SiO<sub>2</sub>(101) (α-cristobalite) terminated by 2.4 OH and 2.4 trimethylsilyloxy groups per nm², band of the antisymmetric Si-C stretch of CH3 bonded to Si (mixed with the rock of CH3 bonded to Si; one mode per cell) at the reacting site after the step O-H* + SiMe3(NMe2) → O-SiMe3* + HNMe2, 1.6 nm² cell by DFT (PBEsol) (remark: such values missed their lab check in r2SCAN+rVV10; one of several forms of this termination; the product may have lower forms) → band position (harmonic approximation) 676 cm^-1